Simulation summary

With r²SCAN, we obtain for YNbRu2 in Fm-3m a mean Bader basin volume (Y) of 12.7 Å³, a mean Bader basin volume (Nb) of 15.0 Å³ and a mean Bader basin volume (Ru) of 20.8 Å³. Calculations on CsMnSe2 in C2/c with r2SCAN+rVV10 yield an energy above hull of 63 meV/atom, a cohesive energy of 3.49 eV/atom and a density of 4.46 g/cm³. Calculations on Nb4ZnGa in P4/mcc with r²SCAN yield an electrons per atom (filled shells, Ga 4p) of 2.4 and a band centre from the Fermi level (filled shells, Ga 4p) of -2.85 eV. With r²SCAN, we obtain for CuGa(SO4)2 in C2/m an electrons per atom (filled shells, S 3p) of 1.2, a band centre from the valence band top (filled shells, S 3p) of -9.17 eV, an electrons per atom (filled shells, O 2p) of 4.7 and a band centre from the valence band top (filled shells, O 2p) of -5.73 eV.